DFT results

| Crystal | Case | Functional | Remark | Log10 of the uptake rate on Si3N4 over that on SiO2 (150 °C) | Log10 of the uptake rate on Si3N4 over that on SiO2 (250 °C) | Log10 of the uptake rate on Si3N4 over that on SiO2 (350 °C) |
|---|---|---|---|---|---|---|
| amorphous Si3N4 with 4.3 NH2 and 4.3 NH per nm² versus amorphous SiO2 with 4.1 OH per nm² | initial uptake of dimethylbis(methylcyclopentadienyl)hafnium with no inhibitor, precursor at 10 Pa | transition-state theory on HSE06-D3(BJ)//r²SCAN+rVV10 (no better than guessing on published processes) | r2SCAN+rVV10 missed its lab check on sticking probabilities; first steps on ideal surfaces, not a film's selectivity; one patch of a glass that a learned potential made; the slab has a lower form; this approach missed its lab check on selectivity | -7.2 | -6.3 | -5.5 |